First-principles data

With vdW-DF-cx, we obtain for CrIr2Zn (P4/mmm) (remark: doubtful: it includes the strain energy of another functional's geometry) a formation energy per atom of -0.24 eV atom⁻¹.

With GGA-PBEsol, we obtain for RbBS3 (P21/c) a formation energy per atom of -0.77 eV atom⁻¹.

With r2SCAN+rVV10, we obtain for a 2D form of MgSnGe2O6 (R3) (1-layer-thick film) a formation energy per atom of -1.89 eV atom⁻¹.

With vdW-DF3-opt1, we obtain for La4YIn5 (P4/mmm) (remark: doubtful: it includes the strain energy of another functional's geometry) a formation energy per atom of -0.54 eV atom⁻¹.

With GGA-PBEsol, we obtain for Sc3Ag3Te4Se2 (C2/m) a formation energy per atom of -0.88 eV atom⁻¹.

Calculations on CsRbCd2SbAs (P1) with r²SCAN yield a formation energy per atom of -0.52 eV atom⁻¹.

Calculations on Pb2Cl5F (I4mm) with r²SCAN yield a formation energy per atom of -1.15 eV atom⁻¹.

With HSE, we obtain for RuCuAl3 (I4mm) (remark: doubtful: it includes the strain energy of another functional's geometry) a formation energy per atom of -0.54 eV atom⁻¹.

With vdW-DF3-opt2, we obtain for ZrI2Cl (Amm2) (remark: doubtful: it includes the strain energy of another functional's geometry) a formation energy per atom of -1.51 eV atom⁻¹.

Calculations on VCr2Mn (F-43m) with WC (remark: doubtful: it includes the strain energy of another functional's geometry) yield a formation energy per atom of 0.03 eV atom⁻¹.

Calculations on Au3Cu (R-3m) with HSE (remark: doubtful: it includes the strain energy of another functional's geometry) yield a formation energy per atom of -0.02 eV atom⁻¹. In experiments on Au3Cu (phase not stated), the formation enthalpy is -16.1 kJ/mol (298 K).

Calculations on IrCu2Al4 (Cmmm) with PET-OMAD-S (machine-learned potential) yield a formation energy per atom of -0.47 eV atom⁻¹.

With PET-OMat-S (machine-learned potential), we obtain for SrAu6Ge (R-3m) a formation energy per atom of -0.28 eV atom⁻¹.

Calculations on AgNi3In (C2/m) with GGA-PBEsol yield a formation energy per atom of 0.05 eV atom⁻¹.

With GGA-PBEsol, we obtain for MnRuBi3P (Pm) (remark: not the ground state) a formation energy per atom of 0.09 eV atom⁻¹.

With r2SCAN+D3(BJ), we obtain for SnGeSSe3 (Cm) a formation energy per atom of -0.32 eV atom⁻¹.

Calculations on Ca5LaN4 (C2/m) with OFR2 (remark: doubtful: it includes the strain energy of another functional's geometry) yield a formation energy per atom of -0.98 eV atom⁻¹.

Calculations on a 2D form of PtSe4 (P21/c) (1-layer-thick film) with PET-MAD-S 1.6 (machine-learned potential) (remark: doubtful: it includes the strain energy of another functional's geometry) yield a formation energy per atom of -0.21 eV atom⁻¹.

With PET-OMat-S (machine-learned potential), we obtain for CaYPt4In2 (P-6m2) a formation energy per atom of -0.85 eV atom⁻¹.

With HSE, we obtain for K3RbCd2Cl4Br4 (Amm2) a formation energy per atom of -1.63 eV atom⁻¹.

With GGA-PBEsol, we obtain for Ca4ZnCdN4 (Cmmm) a formation energy per atom of -0.71 eV atom⁻¹.

With MS-PBEl, we obtain for Pt4AgZn5 (P4/mmm) (remark: doubtful: it includes the strain energy of another functional's geometry) a formation energy per atom of -0.46 eV atom⁻¹.

With HSE, we obtain for MgZn5Se4Te2 (P31m) a formation energy per atom of -0.86 eV atom⁻¹.

Calculations on Ga4BiSb3 (P-43m) with GGA-PBEsol yield a formation energy per atom of -0.07 eV atom⁻¹.